Calculated properties

Compound  Symmetry  System  expt.  Method  Remark  Result
BrPV  -  free-standing 2D crystal, +2% equibiaxial in-plane strain  -  GGA-PBEsol  doubtful  spin polarisation near the Fermi level -6.28 %
Bi4S3Te3  P2/m  -  -  r²SCAN+D3(BJ)  -  hole mass (harmonic mean over directions) 0.227 m_e
zinc-blende AlP  F-43m  -  -  PBE+D3  -  hole mass (harmonic mean over directions) 0.349 m_e
anatase titanium dioxide  -  [100]–[001] shear strain: +3%  unstrained TiO2 (anatase, I41/amd): smallest direct gap 3.5 eV  GFN1-xTB (tight binding)  -  theoretical smallest direct gap 1.797 eV
CrNbN2  R-3m  at 20 GPa  -  GGA-PBEsol  -  change in volume -5.716 %
intermetallic AgCuAu  I4mm  at 16 gigapascals  -  MACE-MPA-0 (machine-learned potential)  -  volume 14.4 Å³/atom
intermetallic Fe4Co3Ni  I4/mmm  under biaxial strain of +2.4% in the (100) plane, other dimensions fixed  -  EAM (force field)  -  energy relative to the unstrained cell 15.62 meV/atom; mean in-plane stress, positive in tension 8.655 GPa
CsLiNb2O6  P4/mmm  -  -  GGA-PBEsol  without LO-TO splitting  top optical phonon 806 cm-1